r²SCAN run on NiRh2Te4 (C2/m) finished: magnetic moment per atom = 0.0 Bohr magnetons per atom
PBEsol run on anion-first InP/InAs interface with InAs under −2.2% strain finished: magnitude of the barrier strain = 1.28 %
HSE (33% exact exchange) defect energies in mass action run on GaSb, doped with 10^20.6 cm⁻³ Zn, grown at 700 °C with anion share 0.73 (remark: in holes, at the solubility limit) finished: log10 of the maximum achievable doping in cm⁻³ = 20.54
r²SCAN+rVV10 run on strontium iodate (Sr(IO3)2) (Aea2, orthorhombic) finished: enthalpy of formation = -1.2 eV per atom [observed: Sr(IO3)2 (P-1): formation enthalpy -1019.2 kJ/mol (298 K)]
r²SCAN-D4 run on SiGeO4 in the CHA framework with CH2 at 0 bridging sites finished: magnitude of the H2O adsorption energy = 43.3 kJ mol⁻¹, calculated density = 2.07 g/cm³
r²SCAN run on ScCu4Al6Si2 (Immm, orthorhombic) finished: magnetic moment per atom = 0.0 Bohr magnetons per atom
r²SCAN run on Li2CaMgF6 (I41/acd, tetragonal) finished: enthalpy of formation = -3.7 eV per atom
r²SCAN+rVV10 run on ThIr3Ge2(0001) slab (P6/mmm, hexagonal) (remark: perhaps lowered by a distortion) finished: surface formation energy = 1.7 J m-2
GW (G₀W₀@r²SCAN) run on Na2ScO2F (P-3m1, trigonal) finished: calculated band gap Eg = 7.3 eV
r²SCAN run on Ac2PtAs (P4/mmm, tetragonal) finished: calculated density = 9.45 g/cm³, cohesive energy = 5.30 eV per atom, N(EF) = 0.659 per eV per atom
HSE06 run on Li3TaTe4 (P-43m) finished: calculated direct band gap = 2.75 eV
DD-r²SCANH with spin-orbit coupling run on double perovskite Ca2AlNbO6 finished: calculated band gap Eg = 6.0 eV
r²SCAN+rVV10 run on palmierite-type strontium phosphate finished: calculated density = 4.59 g/cm³, formation energy ΔEcp relative to the most competing phases = -63 meV/atom, cohesive energy = 5.97 eV per atom [observed: density 4.53 g/cm³ (trigonal)]
r²SCAN run on Cs2BeGeO4 (F-43m) finished: enthalpy of formation = -2.1 eV per atom
PBE run on NbN on nitride planes Al·Al·Al·Al·Ga·Al·Al·Ga·Al·Al·Ga·Al on GaN at −2.4% strain, In in channel plane 2 (remark: planes in order from the GaN) finished: sheet carrier density ns = 17.5 10¹²/cm², average potential barrier height = 1.59 eV, smallest buckling of any nitride plane = 0.61 Å, depth of the 2DEG = 3.80 Å, subband energy separation = 1.04 eV
PBE bands corrected to HSE06 with PBE electron-phonon scattering, in an energy-diffusion equation run on layer of lonsdaleite-structure carbon of thickness 10 µm containing 5×10¹⁵ dopant atoms per cm³ finished: field strength for an electron impact ionisation rate of 10⁴ per cm = 6.77 MV/cm